Simulation summary

transition-state theory on optB88-vdW//r²SCAN+rVV10 run on bare Ru(0001) slab, trihydrido(trimethylamine)aluminium adsorbed on a full inhibitor layer of aniline (bound by aniline → C6H6N* + ½ H2; 1.9 per nm²), less one molecule per cell,, 10 Pa gas pressure, 1.57 nm² cell (remark: not checked against measurements; with estimated vibrations) finished: log10 of the equilibrium fractional coverage by the intact molecule, ignoring reactions (250 °C) = 0.0
rev-vdW-DF2 run on pentamolybdenum trisilicide(110) surface (space group #140), outer planes as cut: Si2/Mo2/Si/Mo2 at depths of 0.0/1.0/1.1/2.1 Å, axes: 9.7 × 9.7 × 4.9 Å (remark: not checked against measurements) finished: surface energy (at mid-range chemical potentials) = 2.23 J/m2, surface energy (Si-poor limit) = 2.26 J/m2, surface energy (Si-rich limit) = 2.19 J/m2